formula & symmetry & case & theory & calculated electronic band gap [eV] \\
\hline
RbLiCdO2 & C2/m & +3% biaxial strain in the (001) plane, other dimensions held & r2SCANh & 2.34 \\